Simulation summary

Crystal; Case; Theory; Remark; Net s spin on the atom (in its PAW sphere) [electrons]; Net p spin on the atom (in its PAW sphere) [electrons]
amorphous InGaZnO4 of low density (5.53 g/cm³); "O atom (neighbours Ga at 1.90 Å (which has 3 O), Ga at 1.91 Å (4 O), Ga at 1.93 Å (4 O); 2.35 Å from the defect) at an O vacancy (charge +1; the missing O was bonded to 1 In, 1 Ga and 1 Zn; nearest metals Ga at 1.7 Å, Zn at 1.9 Å, In at 2.3 Å, Ga at 2.8 Å and Ga at 3.3 Å)"; HSE06 on r2SCAN geometries; "a learned potential made the glass; this form is never the stable one in HSE06"; 0.007; 0.059